Calculated properties

Crystal, Case, Theory, Remark, Piezoelectric modulus e33 [C m⁻²], Piezoelectric modulus e31 [C m⁻²], Piezoelectric modulus e15 [C m⁻²], "Piezoelectric modulus e31,f of a laterally clamped film [C m⁻²]"
"calcium- and titanium-codoped wurtzite AlN, with 16.7% and 16.7% of cation sites occupied, respectively", "(0001) film, +1% epitaxial strain, one Al32Ca8Ti8N48 SQS supercell, single-domain state", GGA-PBEsol, not checked against measurements, 1.85, -0.54, -0.24, -1.55